Calculated properties

| formula | case | method | bond length from Hf to the ligand's sulfuryl O [Å] | Hf–OH bond length [angstrom] | min. Hf–water bond length [angstrom] | longest Hf–OH2 bond length [angstrom] |
|---|---|---|---|---|---|---|
| [Hf(H$_{2}$NSO$_{3}$)(OH)$_{3}$(H$_{2}$O)$_{2}$]⁰(aq) | distorted octahedral, singlet, ligand bound by 1 sulfuryl O; ligand, in any protonation state: sulfamate | B3LYP-D4/C-PCM with no outer waters | 2.229 | 1.996 | 2.304 | 2.317 |